DFT results

formula & system & theory & remark & result \\
\hline
H-terminated Ge(111) (one H per surface Ge atom) & band of the antisymmetric deformation of CH3 bonded to Si (6 modes per cell) at the reacting site after the step Ge-H* + SiMe3(NMe2) → Ge-SiMe3* + HNMe2, 1.2 nm² supercell & r²SCAN+rVV10 & not checked against measurements; the product may have lower forms & infrared intensity per cell for polarization perpendicular to the surface 3.8 km/mol \\
amorphous SiO2 with 4.1 OH per nm² & band of the Hf-O stretch of OH bonded to Hf (the lower in wavenumber of 2 such; one mode per cell) at the reacting site before the step O-H* + O-Hf(OH)3* → (O)2Hf(OH)2* + H2O (earlier: HfCl4 binds at O-H and loses Cl as HCl, then H2O replaces the grafted group's Cl with OH, releasing HCl (three times)), 1.5 nm² cell & r²SCAN+rVV10 & not checked against measurements; one small patch, and a learned potential made the glass & infrared intensity per cell for polarization perpendicular to the surface 10 km/mol \\
otherwise H-covered Si(110) & band of the bend of SiH bonded to Ge and two Si (2 modes per cell) at the reacting site after the step AsH3(g) → AsH2* + H* (at two bonded surface atoms (bare Ge and bare Ge)), 1.3 nm² cell & PBEsol & not checked against measurements; the product may have lower forms & infrared intensity per cell for polarization perpendicular to the surface 1.0 km/mol \\
NH$_{2}$/NH-terminated β-Si$_{3}$N$_{4}$(0001) (6.0 NH$_{2}$ nm⁻², 6.0 NH nm⁻²) & band of the bend of CH bonded to two C (the 5th highest in wavenumber of 9 such; 2 modes per cell) at the reacting site after the step N-H* + SiPh(OMe)3 → N-SiPh(OMe)2* + MeOH, 1.5 nm² supercell & r²SCAN+rVV10 & not checked against measurements; the product may have lower forms & infrared intensity per cell for polarization perpendicular to the surface 0.4 km/mol \\
amorphous HfO2 with 6.7 OH per nm² & band of the O-H stretch of weakly hydrogen-bonded OH bonded to two Hf (the higher in wavenumber of 2 such; one mode per cell) at the reacting site before the step O-HfCl3* + H2O → O-HfCl2(OH)* + HCl (earlier: HfCl4 binds at O-H and loses Cl as HCl), 1.2 nm² cell & PBEsol & not checked against measurements; one small patch, and a learned potential made the glass; rough, from few k-points & in-plane IR intensity per cell (x + y) 310 km/mol \\
clean Mo(110) & band of the up-and-down vibration of H bonded to three Mo (mixed with the in-plane vibration of H bonded to three Mo; one mode per cell) at the reacting site after the step N2H4 → NHNH2* + H* (N2H4 dissociates at a bond to H), 1.1 nm² supercell & rev-vdW-DF2 & not checked against measurements; the product may have lower forms & infrared intensity per cell for polarization perpendicular to the surface 0.6 km/mol \\
amorphous InGaZnO4 with 6.9 OH per nm² & band of the Al-O stretch of O bonded to Al, Ga and Zn (mixed with the skeletal bend at Ga bonded to five O; one mode per cell) at the reacting site before the step O-AlMe(OiPr)* + H2O → O-Al(OH)(OiPr)* + CH4 (earlier: AlMe2(OiPr) monomer binds at O-H and loses Me as CH4), 1.2 nm² cell & r²SCAN+rVV10 & not checked against measurements; one small patch, and a learned potential made the glass & infrared intensity per cell for polarization perpendicular to the surface 81 km/mol \\
bare Ru(0001) & band of the C-H stretch of CH3 bonded to N (the higher in wavenumber of 2 such; 2 modes per cell) at the reacting site before the step NMe2* → NMe* + CH3* (earlier: NMe2 is adsorbed alone), 1.0 nm² cell & rev-vdW-DF2 & not checked against measurements & infrared intensity per cell for polarization perpendicular to the surface 47 km/mol \\
clean Cu(111) & band of the bend of NH bonded to C and two Cu (mixed with the skeletal bend at CH bonded to two C; skeletal bend at C bonded to two C and N; the 4th highest in wavenumber of 4 such; one mode per cell) at the reacting site after the step aniline → NHPh* + H* (aniline dissociates at a bond to H), 0.9 nm² supercell & r²SCAN+rVV10 & not checked against measurements; the product may have lower forms & infrared intensity per cell for polarization perpendicular to the surface 0.2 km/mol \\
hydroxylated (0001) surface of α-Al$_{2}$O$_{3}$ at a bridging OH coverage of 15.3 nm⁻² & band of the antisymmetric Si-O stretch of O bonded to C and Si (one mode per cell) at the reacting site after the step O-H* + SiPh(OMe)3 → O-SiPh(OMe)2* + MeOH, 1.4 nm² supercell & PBEsol & not checked against measurements; the product may have lower forms; rough, from few k-points & in-plane IR intensity per cell (x + y) 480 km/mol \\